At the HSE06 level, scandium tantalum oxide (ScTa3O6) in P6_322, no. 182 shows a mean atomic volume of 11.8 Å³ per atom. At the Boltzmann equation in r2SCAN+rVV10 level, CuGaTeSe in Cc, no. 9 (temperature: 300) shows a mean κ_lat at T = 300 K obtained by solving the phonon Boltzmann equation with r2SCAN force constants of 8.98 W/(m·K), a 300 K lattice thermal conductivity (LTC) in the lowest-κ direction from r2SCAN Boltzmann transport calculations of 8.39 W/(m·K), a κ_L,max/κ_L,min at 300 K (r2SCAN, BTE) of 1.13, an average relative linewidth ⟨Γ/ω⟩ at 300 K from the r2SCAN phonon Boltzmann equation of 1.44 % and a wave-like tunneling fraction of the lattice thermal conductivity at 300 K from the Boltzmann transport equation with r2SCAN of 1.05 %. According to HSEsol, zinc blende BSb has a magnetization M of 0.00 μ_B/atom. At the r2SCAN level, Mg8Ti4O7N5 in C2/m, no. 12 shows a shear modulus of elasticity of 157 GPa and a Young's modulus E of 373 GPa. According to r2SCAN, chalcopyrite CdSiP2 has a mass density of 3.96 g/cm3, a decomposition energy ΔE_d (compound minus competing phases) of -114 meV/atom and an E_coh of 3.42 eV/atom. When it is measured, the density is 3.998 g/cm³ (X-ray). At the r2SCAN, from the optical spectrum level, terbium aluminum carbide (TbAl2C2) in P-3m1, no. 164 shows a free-carrier plasma frequency ω_p of 4.95 eV. At the r2SCAN+rVV10 level, Ca2Cu2OI5 in C2/m, no. 12 shows a shear modulus of elasticity of 9 GPa and a Young's modulus E of 24 GPa. At the r2SCAN level, holmium cobalt antimonide (HoCoSb) in F-43m, no. 216 (remark: 4f moments left out) shows a maximum atomic magnetic moment μ_max of 1.28 μ_B, a saturation magnetization of 0.00 T, a magnitude of the spin polarisation P at the Fermi energy of 0.00 % and an energy change from FM to the most stable non-FM ordering of -12 meV per magnetic atom. According to r2SCAN, the (131) surface of cobalt phosphide (Co3P) in Cmcm, no. 63 has a work function φ of 4.97 eV. According to HSE06, zinc thorium nitride (ZnThN2) in P6_3/mmc, no. 194 has a magnetization M of 0.00 μ_B/atom. At the r2SCAN+rVV10 level, magnesium mercury selenide (MgHg3Se4) in P-43m, no. 215 shows a bulk modulus B_0 of 52 GPa. According to r2SCAN, the Co-Al compound CoAl3 in P6_3/mmc, no. 194 has a mean atomic volume of 13.8 Å³ per atom. According to r2SCAN+U, sodium nickel oxide (NaNi3O6) in C2/m, no. 12 (remark: the magnetic order is undecided) has a maximum atomic magnetic moment μ_max of 0.90 μ_B and an energy change from FM to the most stable non-FM ordering of -0.2 meV per magnetic atom. At the r2SCAN+U level, magnesium manganese titanium oxide (MgMnTi3O8) in Pmn2_1, no. 31 shows a mass density of 3.85 g/cm3. According to r2SCAN, the (210) surface of HfSF in P2_13, no. 198 has a specific surface energy of 0.14 J/m2. At the r2SCAN level, Al4SiO8 in F-43m, no. 216 shows a magnetization M of 0.00 μ_B/atom. At the HSE06 level, lithium tungsten oxide (LiW2O6) in P4_2/mnm, no. 136 shows a calculated band gap of 0.00 eV. According to r2SCAN, Dy2GeSe in C2/c, no. 15 has a mean atomic volume of 24.7 Å³ per atom. At the r2SCAN level, scandium titanium nitride (Sc3Ti4N8) in R-3m, no. 166 shows a mass density of 4.53 g/cm3, a decomposition energy ΔE_d (compound minus competing phases) of 56 meV/atom, an E_coh of 6.49 eV/atom and a N(E_F) of 0.13 per eV per atom. According to r2SCAN, the (11-20) surface of Sc-Hf-Tc-Al compound Sc4Hf2Tc3Al3 in P-3m1, no. 164 has a specific surface energy of 1.88 J/m2. According to r2SCAN+rVV10, Li2GeSe3 in Amm2, no. 38 has an E_f of -0.90 eV/atom. At the r2SCAN+rVV10 level, cesium silver selenide (CsAgSe) in P4/nmm, no. 129 shows a mean atomic volume of 29.8 Å³ per atom. At the r2SCAN level, TiSnO4 in Pca21 shows an E_f of -2.55 eV/atom. According to r2SCAN+U, strontium samarium iron oxide (SrSmFeO4) in Aem2, no. 39 has an E_f of -2.90 eV/atom. At the r2SCAN level, the (001) surface of silver oxide (AgO) in P2/c, no. 13 shows a specific surface energy of 0.71 J/m2. At the Boltzmann equation in PET-MAD, on a structure that the potential relaxed and DFT didn't level, calcium osmium oxide (CaOs2O6) in P-31m, no. 162 (temperature: 300, grain: 50) shows an orientationally averaged lattice thermal conductivity κ_lat with grain-boundary scattering (d = 50 nm, T = 300 K, ML potential, BTE) of 4.52 W/(m·K). According to Boltzmann equation in PET-MAD, on a structure that the potential relaxed and DFT didn't, potassium strontium cadmium germanide (K2Sr6Cd7Ge39) in R3, no. 146 (temperature: 300) has a proportion of lattice thermal conductivity due to interband phonon tunnelling at 300 K (Boltzmann transport, machine-learned interatomic potential) of 72.84 %, a Γ_4ph/Γ_total of heat-carrying modes (300 K, BTE, ML potential) of 15.4 %, a κ-weighted median phonon MFP (MLIP, BTE, 300 K) of 1.8 nm, a lattice thermal conductivity along the a axis at 300 K from the Boltzmann transport equation with a machine learning interatomic potential of 0.32 W/(m·K), a b-axis lattice thermal conductivity at 300 K (machine-learned interatomic potential, phonon BTE) of 0.32 W/(m·K) and a lattice thermal conductivity along the c axis at 300 K (BTE, MLIP) of 0.32 W/(m·K). At the r2SCAN level, calcium nickel hydride (Ca3NiH) in Cmcm, no. 63 shows an E_f of -0.15 eV/atom. At the r2SCANh level, AuAl5S8 in F-43m shows a mean atomic volume of 18.3 Å³ per atom. At the phonons at Γ and the response to a field (r2SCAN+rVV10) level, CdInAsS in R3m, no. 160 shows an AMSET input static dielectric constant ε_0 of 12.1 and an effective polar-mode energy E_po of 33 meV. At the Boltzmann equation in r2SCAN+rVV10 level, Tl2PdAs4Se6S2 in P-1, no. 2 shows a wave-like tunneling fraction of the lattice thermal conductivity at 300 K from the Boltzmann transport equation with r2SCAN of 35.35 %, a κ_L,max/κ_L,min at 300 K (r2SCAN, BTE) of 2.11, a 300 K lattice thermal conductivity (LTC) in the lowest-κ direction from r2SCAN Boltzmann transport calculations of 0.21 W/(m·K), an average relative linewidth ⟨Γ/ω⟩ at 300 K from the r2SCAN phonon Boltzmann equation of 5.21 % and a r²SCAN+rVV10 κ_l,avg at T = 300 K of 0.33 W/(m·K). According to r2SCAN, CaPt3O6 in C2/m has a bulk modulus B_0 of 96 GPa.